Compound  Space group  System  Theory  Remark  Result
Nb10Sn7  P-31m  neutral O interstitial, 34-atom simulation cell  LDA  -  density of states N(E) averaged over approximately EF ± 0.4 eV 0.674 states/eV per atom
Cr2Mo3N5  P-6m2  -  LDA  -  density of states N(E) averaged over approximately EF ± 0.4 eV 0.643 states/eV per atom
B6TaTi2  P-31m  neutral Ti-site vacancy, 54-atom cell, μi = μi(pure element)  HSE06  doubtful: it includes the strain energy of another functional's geometry  ΔEf 3.74 eV
InSb-IV  Cmcm  In-site Ag (site 2 of 2), site fraction 1/12  GAM  -  density of states N(E) averaged over approximately EF ± 0.4 eV 0.389 states/eV per atom
Ir7V  Fm-3m  neutral O interstitial, 32-atom supercell, Ir-rich conditions  OFR2  doubtful: it includes the strain energy of another functional's geometry  ΔEf 0.57 eV
CaCo2Ga4Mg2Sr  P4/mmm  -  r2SCAN  -  density of states N(E) averaged over approximately EF ± 0.4 eV 0.305 states/eV per atom; spin polarization P close to the Fermi level 36.02 %; maximum local spin moment 0.916 Bohr magnetons
Al3FeRh2  P4/mmm  (110) face, 6.2 Å thick layer  r2SCAN  doubtful: it includes the strain energy of another functional's geometry  surface energy per unit area 1.99 J/m²
Sr3Co2O4Cl2  -  (101) film, about 8 Å thick, with Fe for the outermost Co  HSE06  doubtful  EA 2.34 eV